Calculated properties

reaction Ga(NH2)2(g) + e⁻ → Ga(NH2)⁺(g) + NH2⁻(g) + e⁻ | ωB97M-V//ωB97X-D3(BJ) (remark: not checked against measurements) | thermodynamic energy threshold E_thr at 0 K: 9.39 eV